NiHfS2 [P63mc]; HSE06; theoretical E_gap: 0.74 eV